Simulation summary

Formula & System & Theory & Remark & ΔBE(N 1s) vs. N bonded to 2 C and Zr in Zr(NEtMe)4(g) [eV] \\
\hline
(0001) face of low quartz (α-SiO2), terminated by geminal silanols at 9.7 per nm² & N atom (in C12H33N4Zr; bonded to 2 C and Zr; one of 3 alike) of reacted Zr(NEtMe)4 (turned into C12H33N4Zr (with H from the slab, on O)), coverage 0.70 per nm² & PBEsol ΔSCF on r²SCAN+rVV10 geometries & not checked against measurements; other products may be lower & -0.07 \\